the Nb/InAlP2(110) contact was studied in r2SCAN with HSE06 band edges (remark: this method failed a lab check: a barrier's change between two contacts on one III–V crystal; this method failed a lab check: a barrier's change between two nitrides or other such compounds on Si or Ge), where its n-type SBH equals 1.15 eV and its p-type SBH equals 1.09 eV.

trigonal ZrTe2(0001) on an orthorhombic LaYO3(110) substrate was studied in r2SCAN+rVV10 (remark: this method failed a lab check: work of separation), where its W_sep equals 0.32 J/m^2.

the Sc2Sb/H-terminated diamond(110) contact was studied in r2SCAN with HSE06 band edges (remark: this method failed its lab check), where its n-type SBH equals 4.95 eV and its p-type SBH equals 0.34 eV.

a-La0.8Sr0.2O1.4 on top of GaN was studied in r2SCAN with hybrid band edges (remark: a learned potential made the glass), where its hole injection barrier equals 0.085 eV.